[Boltzmann equation in PET-MAD, on a structure that the potential relaxed and DFT didn't] Na2PtS2 (Cmc21), temperature: 300: share of the lattice thermal conductivity that is tunnelling between modes at 300 K by the Boltzmann equation in a learned potential = 6 %, share of the heat-carrying phonons' scattering that is by four-phonon collisions at 300 K by the Boltzmann equation in a learned potential = 17 %, free path beyond which half of the heat is carried at 300 K by the Boltzmann equation in a learned potential = 13.5 nm
[Boltzmann equation in PET-MAD, on a structure that the potential relaxed and DFT didn't] CuAu-ordered CuInS2 (P-4m2), temperature: 300: share of the lattice thermal conductivity that is tunnelling between modes at 300 K by the Boltzmann equation in a learned potential = 1 %, share of the heat-carrying phonons' scattering that is by four-phonon collisions at 300 K by the Boltzmann equation in a learned potential = 28 %, free path beyond which half of the heat is carried at 300 K by the Boltzmann equation in a learned potential = 147.6 nm
[Boltzmann equation in PET-MAD, on a structure that the potential relaxed and DFT didn't] HfN₂SeZr (P3̄m1), temperature: 300: share of the lattice thermal conductivity that is tunnelling between modes at 300 K by the Boltzmann equation in a learned potential = 2 %, share of the heat-carrying phonons' scattering that is by four-phonon collisions at 300 K by the Boltzmann equation in a learned potential = 9 %, free path beyond which half of the heat is carried at 300 K by the Boltzmann equation in a learned potential = 20.0 nm
[Boltzmann equation in PET-MAD, on a structure that the potential relaxed and DFT didn't] AgInS₄Sn (Imma), temperature: 300: share of the lattice thermal conductivity that is tunnelling between modes at 300 K by the Boltzmann equation in a learned potential = 20 %, share of the heat-carrying phonons' scattering that is by four-phonon collisions at 300 K by the Boltzmann equation in a learned potential = 13 %, free path beyond which half of the heat is carried at 300 K by the Boltzmann equation in a learned potential = 8.1 nm
[Boltzmann equation in PET-MAD, on a structure that the potential relaxed and DFT didn't] RuP2S2 (Cmce), temperature: 300: share of the lattice thermal conductivity that is tunnelling between modes at 300 K by the Boltzmann equation in a learned potential = 1 %, share of the heat-carrying phonons' scattering that is by four-phonon collisions at 300 K by the Boltzmann equation in a learned potential = 2 %, free path beyond which half of the heat is carried at 300 K by the Boltzmann equation in a learned potential = 75.5 nm
[Boltzmann equation in PET-MAD, on a structure that the potential relaxed and DFT didn't] Ba3GeO (Pnma), temperature: 300: share of the lattice thermal conductivity that is tunnelling between modes at 300 K by the Boltzmann equation in a learned potential = 23 %, share of the heat-carrying phonons' scattering that is by four-phonon collisions at 300 K by the Boltzmann equation in a learned potential = 11 %, free path beyond which half of the heat is carried at 300 K by the Boltzmann equation in a learned potential = 7.6 nm
[Boltzmann equation in PET-MAD, on a structure that the potential relaxed and DFT didn't] Hg2Pt3O8 (P63mc), temperature: 300: share of the lattice thermal conductivity that is tunnelling between modes at 300 K by the Boltzmann equation in a learned potential = 10 %, share of the heat-carrying phonons' scattering that is by four-phonon collisions at 300 K by the Boltzmann equation in a learned potential = 6 %, free path beyond which half of the heat is carried at 300 K by the Boltzmann equation in a learned potential = 12.4 nm
[Boltzmann equation in PET-MAD, on a structure that the potential relaxed and DFT didn't] Br₂CdHg₂Te₂ (I2₁2₁2₁), temperature: 300: share of the lattice thermal conductivity that is tunnelling between modes at 300 K by the Boltzmann equation in a learned potential = 31 %, share of the heat-carrying phonons' scattering that is by four-phonon collisions at 300 K by the Boltzmann equation in a learned potential = 24 %, free path beyond which half of the heat is carried at 300 K by the Boltzmann equation in a learned potential = 15.1 nm
[Boltzmann equation in PET-MAD, on a structure that the potential relaxed and DFT didn't] ThAl2As2Se2 (Cccm), temperature: 300, grain: 50: share of the lattice thermal conductivity that is tunnelling between modes at 300 K by the Boltzmann equation in a learned potential = 3 %, share of the heat-carrying phonons' scattering that is by four-phonon collisions at 300 K by the Boltzmann equation in a learned potential = 4 %, free path beyond which half of the heat is carried at 300 K by the Boltzmann equation in a learned potential = 56.5 nm, mean lattice thermal conductivity in grains of 50 nm at 300 K by the Boltzmann equation in a learned potential = 1.8 W/(m K)
[Boltzmann equation in PET-MAD, on a structure that the potential relaxed and DFT didn't] As₂BeO₄Th₃ (I4̄m2), temperature: 300: share of the lattice thermal conductivity that is tunnelling between modes at 300 K by the Boltzmann equation in a learned potential = 3 %, share of the heat-carrying phonons' scattering that is by four-phonon collisions at 300 K by the Boltzmann equation in a learned potential = 4 %, free path beyond which half of the heat is carried at 300 K by the Boltzmann equation in a learned potential = 26.5 nm
[Boltzmann equation in PET-MAD, on a structure that the potential relaxed and DFT didn't] Ba₈P₄Pb (I4̄), temperature: 300: share of the lattice thermal conductivity that is tunnelling between modes at 300 K by the Boltzmann equation in a learned potential = 20 %, share of the heat-carrying phonons' scattering that is by four-phonon collisions at 300 K by the Boltzmann equation in a learned potential = 7 %, free path beyond which half of the heat is carried at 300 K by the Boltzmann equation in a learned potential = 14.1 nm
[Boltzmann equation in PET-MAD, on a structure that the potential relaxed and DFT didn't] LiBaP (P63/mmc), temperature: 300: share of the lattice thermal conductivity that is tunnelling between modes at 300 K by the Boltzmann equation in a learned potential = 2 %, share of the heat-carrying phonons' scattering that is by four-phonon collisions at 300 K by the Boltzmann equation in a learned potential = 8 %, free path beyond which half of the heat is carried at 300 K by the Boltzmann equation in a learned potential = 49.9 nm
[Boltzmann equation in PET-MAD, on a structure that the potential relaxed and DFT didn't] 2H-LiS₂Ta, temperature: 300: share of the lattice thermal conductivity that is tunnelling between modes at 300 K by the Boltzmann equation in a learned potential = 3 %, share of the heat-carrying phonons' scattering that is by four-phonon collisions at 300 K by the Boltzmann equation in a learned potential = 16 %, free path beyond which half of the heat is carried at 300 K by the Boltzmann equation in a learned potential = 19.0 nm
[Boltzmann equation in PET-OMat, on a structure that the potential relaxed and DFT didn't] Ba₂CeO₅Rb₂ (C2), temperature: 300: share of the lattice thermal conductivity that is tunnelling between modes at 300 K by the Boltzmann equation in a learned potential = 25 %, share of the heat-carrying phonons' scattering that is by four-phonon collisions at 300 K by the Boltzmann equation in a learned potential = 12 %, free path beyond which half of the heat is carried at 300 K by the Boltzmann equation in a learned potential = 10.2 nm
[Boltzmann equation in PET-MAD, on a structure that the potential relaxed and DFT didn't] NaLi2Cu3N2 (C2), temperature: 300: share of the lattice thermal conductivity that is tunnelling between modes at 300 K by the Boltzmann equation in a learned potential = 6 %, share of the heat-carrying phonons' scattering that is by four-phonon collisions at 300 K by the Boltzmann equation in a learned potential = 8 %, free path beyond which half of the heat is carried at 300 K by the Boltzmann equation in a learned potential = 15.6 nm
[Boltzmann equation in PET-OMAD, on a structure that the potential relaxed and DFT didn't] Ga₂InO₆Tl (P3̄m1), temperature: 300: share of the lattice thermal conductivity that is tunnelling between modes at 300 K by the Boltzmann equation in a learned potential = 3 %, share of the heat-carrying phonons' scattering that is by four-phonon collisions at 300 K by the Boltzmann equation in a learned potential = 5 %, free path beyond which half of the heat is carried at 300 K by the Boltzmann equation in a learned potential = 40.6 nm
[Boltzmann equation in PET-MAD, on a structure that the potential relaxed and DFT didn't] AsLaO₄ (P2₁/c), temperature: 300: share of the lattice thermal conductivity that is tunnelling between modes at 300 K by the Boltzmann equation in a learned potential = 16 %, share of the heat-carrying phonons' scattering that is by four-phonon collisions at 300 K by the Boltzmann equation in a learned potential = 9 %, free path beyond which half of the heat is carried at 300 K by the Boltzmann equation in a learned potential = 11.3 nm
[Boltzmann equation in PET-OMat, on a structure that the potential relaxed and DFT didn't] CuDyPbS₃ (Pnma), temperature: 300: share of the lattice thermal conductivity that is tunnelling between modes at 300 K by the Boltzmann equation in a learned potential = 34 %, share of the heat-carrying phonons' scattering that is by four-phonon collisions at 300 K by the Boltzmann equation in a learned potential = 21 %, free path beyond which half of the heat is carried at 300 K by the Boltzmann equation in a learned potential = 2.3 nm
[Boltzmann equation in PET-MAD, on a structure that the potential relaxed and DFT didn't] LiCaSb (Pnma), temperature: 300: share of the lattice thermal conductivity that is tunnelling between modes at 300 K by the Boltzmann equation in a learned potential = 3 %, share of the heat-carrying phonons' scattering that is by four-phonon collisions at 300 K by the Boltzmann equation in a learned potential = 8 %, free path beyond which half of the heat is carried at 300 K by the Boltzmann equation in a learned potential = 24.9 nm
[Boltzmann equation in PET-MAD, on a structure that the potential relaxed and DFT didn't] IrSSb (P2₁/c), temperature: 300: share of the lattice thermal conductivity that is tunnelling between modes at 300 K by the Boltzmann equation in a learned potential = 0.0 %, share of the heat-carrying phonons' scattering that is by four-phonon collisions at 300 K by the Boltzmann equation in a learned potential = 3 %, free path beyond which half of the heat is carried at 300 K by the Boltzmann equation in a learned potential = 147.0 nm
[Boltzmann equation in PET-MAD, on a structure that the potential relaxed and DFT didn't] CdP₄ (P2₁/c), temperature: 300: share of the lattice thermal conductivity that is tunnelling between modes at 300 K by the Boltzmann equation in a learned potential = 12 %, share of the heat-carrying phonons' scattering that is by four-phonon collisions at 300 K by the Boltzmann equation in a learned potential = 16 %, free path beyond which half of the heat is carried at 300 K by the Boltzmann equation in a learned potential = 2.7 nm
[Boltzmann equation in PET-MAD, on a structure that the potential relaxed and DFT didn't] NaNbS₂ (P6₃/mmc), temperature: 300: share of the lattice thermal conductivity that is tunnelling between modes at 300 K by the Boltzmann equation in a learned potential = 1 %, share of the heat-carrying phonons' scattering that is by four-phonon collisions at 300 K by the Boltzmann equation in a learned potential = 8 %, free path beyond which half of the heat is carried at 300 K by the Boltzmann equation in a learned potential = 43.3 nm
[Boltzmann equation in PET-MAD, on a structure that the potential relaxed and DFT didn't] O₄Pt₂Sr (Pnma), temperature: 300: share of the lattice thermal conductivity that is tunnelling between modes at 300 K by the Boltzmann equation in a learned potential = 2 %, share of the heat-carrying phonons' scattering that is by four-phonon collisions at 300 K by the Boltzmann equation in a learned potential = 4 %, free path beyond which half of the heat is carried at 300 K by the Boltzmann equation in a learned potential = 36.0 nm
[Boltzmann equation in PET-MAD, on a structure that the potential relaxed and DFT didn't] LaN₂PaSe (I4mm), temperature: 300: share of the lattice thermal conductivity that is tunnelling between modes at 300 K by the Boltzmann equation in a learned potential = 2 %, share of the heat-carrying phonons' scattering that is by four-phonon collisions at 300 K by the Boltzmann equation in a learned potential = 11 %, free path beyond which half of the heat is carried at 300 K by the Boltzmann equation in a learned potential = 10.6 nm